We ran HSE06 on r2SCAN geometries on a Zn atom (bonded to 4 O; 2.78 Å from the defect) at an O vacancy holding one H (charge -1; as H on metal; the missing O was bonded to 1 Ga and 3 Zn; nearest metals Zn at 2.0 Å, Ga at 2.0 Å, In at 2.1 Å, Zn at 2.8 Å and Ga at 2.9 Å) in a-InGaZnO4 obtained at a quenching rate of 3 K ps⁻¹ (remark: such values missed their lab check; a learned potential made the glass; metals trap two of the electrons, and in HSE06 such forms are almost never as stable as charge +1) and found that its ⁶⁷Zn quadrupole coupling constant (C_Q) is -30.4 MHz.